{"formula": "γ-Ni", "xc": "DFT (PBEsol)", "bulk modulus B [GPa]": 227, "measured": "bulk modulus 177.3 GPa (soft)"}
{"formula": "C2H18CdN2O12S2", "sg": "P-1", "case": "at 1 GPa", "xc": "HSE06+D3(BJ)", "calculated bandgap energy [eV]": 6.6}